Computed values

Q: What does G0W0@r²SCAN + r²SCAN relaxation energies give for the point defect Bi_{Zn} in GaInZnO4 [R3m] (remark: spin-orbit coupling matters here, and is left out; the host's gap may be too narrow; not converged with the cell's size; not checked against measurements)?
A: The transition level above valence band (+2/+1) is 1.33 eV.